First-principles data

Q: What does PBEsol on rescaled r2SCAN geometries give for cleavage on the (100) plane of AlSb in F-43m (cut between atomic planes 1.54 Å apart, with Al outermost on one side and Sb on the other) (remark: not checked against measurements; may depend on the slab's thickness)?
A: The rigid work of separation (both faces together, unrelaxed) is 3.05 J/m².

Task: estimate the r²SCAN result for cleavage on the (0001) plane of TaN in P-62m (ε-phase structure, a cut that shares one atomic plane's atoms between the two sides, with N outermost on one side and Ta and N on the other) (remark: not checked against measurements; r2SCAN probably overstates the clean faces' magnetism; this cut was chosen for its relaxed work, and a flat one may break fewer bonds).
Answer: rigid work of separation (both faces together, unrelaxed) 8.28 J/m², peak traction (in rigid separation) 64.7 GPa, opening at the peak traction 0.53 Å and rigid work of separation per broken bond 1.73 eV